Computed values

wurtzite-type AlN with scandium on 16.7% of the cation sites, segregated to every second (0001) plane, variable-cell relaxation to zero stress, Al<sub>40</sub>Sc<sub>8</sub>N<sub>48</sub> supercell | HSE06 on r2SCAN+rVV10 geometries (remark: this method missed its lab check) | calculated band-gap energy (counting any defect levels) 5.01 eV
wurtzite Al0.67Sc0.33N with B on 16.7% of the cation sites, stress-free, one quasi-random Al24Sc16B8N48 cell | HSE06 on r2SCAN+rVV10 geometries (remark: this method missed its lab check) | calculated band-gap energy (counting any defect levels) 3.39 eV
polar orthorhombic (Pca21) ZrO<sub>2</sub>, (101) film, biaxial in-plane strain of +3% | DFT (PBEsol) (remark: not checked against measurements) | calculated band-gap energy 3.75 eV
V-doped m-HfO<sub>2</sub> (space group P21/c), 12.5% V and 3.12% charge-compensating vacancies on the cation sites, no applied stress, one SQS realization with cell contents Hf<sub>27</sub>V<sub>4</sub>O<sub>64</sub> | HSE06 hybrid DFT (remark: not checked against measurements) | calculated band-gap energy (counting any defect levels) 3.74 eV
nonpolar orthorhombic Pbcn polymorph of HfO<sub>2</sub> at an Mg cation fraction of 3.12% and a compensating O-vacancy site fraction of 1.56%, epitaxially strained to the (001) plane of the polar phase at -1% biaxial strain, in its own lowest-energy orientation, single Hf<sub>31</sub>MgO<sub>63</sub> SQS | HSE06 on r2SCAN+rVV10 geometries (remark: not checked against measurements) | calculated band-gap energy (counting any defect levels) 5.57 eV
rutile-type TiO<sub>2</sub>, (001)-oriented film under +1% biaxial strain, space group I212121 | DFT (PBEsol) (remark: not checked against measurements; its symmetry isn't settled) | calculated band-gap energy 1.91 eV
(Dy, F)-codoped TiO<sub>2</sub> in the α-PbO<sub>2</sub> structure (1 Dy_Ti + 1 F_O in 8 f.u.), lowest-energy configuration found, zero stress, space group P1 | HSE06 on r2SCAN+rVV10 geometries (remark: not checked against measurements; the α-PbO2-type cell is partly reconstructed; the α-PbO2-type cell's phonons weren't tested; 4f levels left out) | calculated band-gap energy 4.29 eV
wurtzite GaN with 25% Sc on the cation sublattice, (0001) film under +2% biaxial strain, one quasirandom Ga<sub>36</sub>Sc<sub>12</sub>N<sub>48</sub> supercell, lowest of the unconstrained polarization-reversal paths found, 48 f.u. reversed | HSE06 on r2SCAN+rVV10 geometries | calculated band-gap energy (at the transition state) 3.15 eV
O-deficient, Pb-doped monoclinic Hf<sub>0.5</sub>Zr<sub>0.5</sub>O<sub>2</sub> (P21/c), 9.38% of cation sites holding Pb and 4.69% of O sites empty for charge neutrality, no applied stress, one SQS realization with cell contents Zr<sub>15</sub>Hf<sub>14</sub>Pb<sub>3</sub>O<sub>61</sub> | DFT (PBEsol) (remark: not checked against measurements) | calculated band-gap energy (counting any defect levels) 2.72 eV
(Ga, Ta) co-doped SrHfO<sub>3</sub> perovskite (1 Ga and 1 Ta on Hf sites per 8 f.u.), minimum-energy configuration among those examined, no residual stress, sp. gr. P-1 | HSE06 on r2SCAN+rVV10 geometries (remark: not checked against measurements) | calculated band-gap energy 5.06 eV
perovskite compound SrTiO<sub>3</sub>, monoclinic Cc structure, (110) film constrained to the SrNbO<sub>3</sub> lattice | HSE06 on r2SCAN+rVV10 geometries (remark: not checked against measurements) | calculated band-gap energy 3.76 eV
zinc-blende-type GaN alloyed with B at a cation fraction of 2.08%, no applied stress, one SQS realization with cell contents Ga<sub>47</sub>BN<sub>48</sub> | r2SCAN+rVV10 (remark: the same calculation in HSE06 missed its lab check) | calculated band-gap energy (counting any defect levels) 2.24 eV
Ca-doped polar orthorhombic Hf<sub>0.5</sub>Zr<sub>0.5</sub>O<sub>2</sub> (Pca2₁) with Ca on 3.12% of cation sites and charge-compensating vacancies on 1.56% of O sites, epitaxially strained to the (001) plane of the polar phase at +3% biaxial strain, in its own lowest-energy orientation, single Zr<sub>16</sub>Hf<sub>15</sub>CaO<sub>63</sub> SQS | HSE06 on r2SCAN+rVV10 geometries (remark: not checked against measurements) | calculated band-gap energy (counting any defect levels) 5.16 eV
m-phase Hf<sub>0.5</sub>Zr<sub>0.5</sub>O<sub>2</sub> (P21/c), Mg dopant at 3.12% of cation sites, O vacancies at 1.56% (charge-compensating) and 3.12% (uncompensated) of O sites, no applied stress, one SQS realization with cell contents Zr<sub>16</sub>Hf<sub>15</sub>MgO<sub>61</sub> | r2SCAN meta-GGA (remark: not checked against measurements) | calculated band-gap energy (counting any defect levels) 1.01 eV
the 180° domain wall on (10-10) in wurtzite BeO, the zigzag inversion boundary IDB*, at -2% biaxial strain across the polar axis | HSE06 on r2SCAN+rVV10 geometries (remark: not checked against measurements; small changes of the gap are unreliable) | calculated band-gap energy (of a single domain, on the supercell's k-mesh) 9.96 eV | calculated band-gap energy (with the walls, on the supercell's k-mesh) 9.96 eV | VBM shift relative to a single domain -0.02 eV | conduction band minimum relative to that of a single domain -0.01 eV
tetragonal-phase HfO<sub>2</sub> with space group P42/nmc, coherent with the (001) plane of the polar phase at -3% biaxial strain, in its own most stable orientation | r2SCAN+rVV10 (remark: not checked against measurements) | calculated band-gap energy 5.07 eV
monoclinic (P21/c) ZrO2 with Sc on 9.38% of the cation sites and V on 9.38% of the cation sites, stress-free, one quasi-random Zr26Sc3V3O64 cell | HSE06 hybrid DFT (remark: not checked against measurements) | calculated band-gap energy (counting any defect levels) 3.70 eV
tetragonal (P42/nmc) Hf0.5Zr0.5O2 with Ga on 6.25% of the cation sites and compensating vacancies on 1.56% of the O sites, clamped to the polar phase's (111) plane at -1% biaxial strain, in its own lowest orientation, one quasi-random Hf15Zr15Ga2O63 cell | r2SCAN meta-GGA (remark: not checked against measurements; the tetragonal cell is distorted, and is tetragonal only on average) | calculated band-gap energy (counting any defect levels) 4.62 eV
SnS-type monolayer SnS, +2% armchair strain, transverse lattice parameter fixed, optimized from a polar starting geometry | HSE06 on r2SCAN+rVV10 geometries (remark: not checked against measurements) | calculated band-gap energy 2.24 eV
rutile-type TiO<sub>2</sub> with 2 Sn substituted for Ti per 8 formula units, space group P1, single quasi-random configuration, relaxed stress-free cell | HSE06 on r2SCAN+rVV10 geometries (remark: not checked against measurements) | calculated band-gap energy 3.52 eV
calcium- and tantalum-codoped wurtzite AlN, with 33.3% and 16.7% of cation sites occupied, respectively, no applied stress, one SQS realization with cell contents Al<sub>24</sub>Ca<sub>16</sub>Ta<sub>8</sub>N<sub>48</sub> | HSE06 on r2SCAN+rVV10 geometries (remark: this method missed its lab check) | calculated band-gap energy (counting any defect levels) 2.56 eV
perovskite-type SrTiO<sub>3</sub> in which barium replaces 1 of the strontium atoms in 4 formula units, epitaxial (111) film, misfit strain +2%, Pm symmetry | DFT (PBEsol) (remark: not checked against measurements; for one orientation of the dopants) | calculated band-gap energy 2.19 eV
perovskite SrTiO<sub>3</sub> with 4 Sr replaced by La and 4 Ti by Sc in a supercell of 8 formula units, space group P1, single quasi-random configuration, relaxed stress-free cell | HSE06 on r2SCAN+rVV10 geometries (remark: not checked against measurements) | calculated band-gap energy 4.10 eV
wurtzite ZnO with Mg on 50% of the cation sites, (0001) film at +2% biaxial strain, one quasi-random Zn24Mg24O48 cell | DFT-LDA (remark: the same calculation in HSE06 missed its lab check) | calculated band-gap energy (counting any defect levels) 1.95 eV
Ca-doped polar orthorhombic ZrO<sub>2</sub> (Pca2₁) with Ca on 3.12% of cation sites and charge-compensating vacancies on 1.56% of O sites, (111) film under +1% biaxial strain, one quasirandom Zr<sub>31</sub>CaO<sub>63</sub> supercell, lowest of the unconstrained polarization-reversal paths found, 32 f.u. reversed | HSE06 on r2SCAN+rVV10 geometries | calculated band-gap energy (at the transition state) 5.43 eV
O-deficient, Ga-doped monoclinic ZrO<sub>2</sub> (P21/c), 12.5% of cation sites holding Ga and 3.12% of O sites empty for charge neutrality, epitaxially strained to the (111) plane of the polar phase at -2% biaxial strain, in its own lowest-energy orientation, single Zr<sub>28</sub>Ga<sub>4</sub>O<sub>62</sub> SQS | HSE06 on r2SCAN+rVV10 geometries (remark: not checked against measurements; the monoclinic phase is strongly distorted) | calculated band-gap energy (counting any defect levels) 5.23 eV
Sc-doped polar orthorhombic ZrO<sub>2</sub> (Pca2₁) with Sc on 6.25% of cation sites and charge-compensating vacancies on 1.56% of O sites, (111) film, -3% biaxial strain, one Zr<sub>30</sub>Sc<sub>2</sub>O<sub>63</sub> SQS | HSE06 on r2SCAN+rVV10 geometries (remark: not checked against measurements) | calculated band-gap energy (counting any defect levels) 4.87 eV
monoclinic (P21/c) HfO2 with Sr on 6.25% of the cation sites and compensating vacancies on 3.12% of the O sites, clamped to the polar phase's (111) plane at +2% biaxial strain, in its own lowest orientation, one quasi-random Hf30Sr2O62 cell | DFT-LDA (remark: not checked against measurements) | calculated band-gap energy (counting any defect levels) 3.36 eV
wurtzite ZnO with S on 4.17% of the anion sites, stress-free, Zn48O46S2 cell | HSE06 hybrid DFT (remark: this method missed its lab check) | calculated band-gap energy (counting any defect levels) 2.43 eV
wurtzite Zn<sub>0.67</sub>Mg<sub>0.33</sub>O doped with La (8.33% of cation sites), charge-compensated by cation vacancies (4.17% of cation sites), no applied stress, one SQS realization with cell contents Zn<sub>26</sub>Mg<sub>16</sub>La<sub>4</sub>O<sub>48</sub> | HSE06 hybrid DFT (remark: this method missed its lab check) | calculated band-gap energy (counting any defect levels) 3.22 eV
wurtzite GaN with 8.33% In on the cation sublattice, no applied stress, one SQS realization with cell contents Ga<sub>44</sub>In<sub>4</sub>N<sub>48</sub> | HSE06 hybrid DFT (remark: this method missed its lab check) | calculated band-gap energy (counting any defect levels) 2.90 eV
Hf<sub>0.5</sub>Zr<sub>0.5</sub>O<sub>2</sub>:Gd,Si (antipolar Pbca, Gd = 6.25% of cations, Si = 3.12% of cations, compensating V_O = 1.56% of O sites), no applied stress, one SQS realization with cell contents Zr<sub>15</sub>Hf<sub>14</sub>Gd<sub>2</sub>SiO<sub>63</sub> | r2SCAN meta-GGA (remark: not checked against measurements; 4f levels left out) | calculated band-gap energy (counting any defect levels) 4.35 eV